Simulation summary

Formula & Case & Theory & Remark & Base-10 logarithm of the equilibrium fractional coverage of the intact adsorbate at 250 °C, without reactions \\
\hline
amorphous SiO₂ with 4.1×10¹⁴ OH/cm² & TiCl4 adsorbed on a full inhibitor layer of acetic acid (bound by AcOH + OH* → C2H3O2* + H2O; 3.4 per nm²), 1.45 nm² cell, gas at 10 Pa & transition-state theory on rev-vdW-DF2//r²SCAN+rVV10 & not checked against measurements; one patch of a glass that a learned potential made; the slab has a lower form; with estimated vibrations & -7.2 \\